Calculated properties

When Y3Nb2Al9 (space group Immm) is calculated with DFT (r2SCAN), the (ρλ)_max (worst transport axis) is 50.6 ×10⁻¹⁶ Ω m².
We ran DFT (r2SCAN) on Mg5Zr3 (space group Cmmm) and found that its (ρλ)_max (worst transport axis) is 42.7 ×10⁻¹⁶ Ω m².
We ran DFT (r2SCAN) on SrNiCu3 (space group Cmcm) and found that its (ρλ)_max (worst transport axis) is 21.9 ×10⁻¹⁶ Ω m².
When As3AuLa2Ni4 (space group P-4m2, no. 115) is calculated with DFT (r2SCAN), the (ρλ)_max (worst transport axis) is 55.7 ×10⁻¹⁶ Ω m².